First-principles data

formula	space group	functional	result
Cr2MoAu12	I4/m	GGA-PBEsol	density of states within about 0.4 eV of the Fermi energy 0.615 states/eV per atom; spin polarisation in the vicinity of the Fermi level 48.24 %; maximum local spin moment 3.459 μ_B; energy relative to the composition-weighted average of CrAu4 and MoAu4 in their I4/m forms -22.08 meV/atom
Al5InAs6	Pm	DFT-LDA	mean atomic volume 23.1 Å³ per atom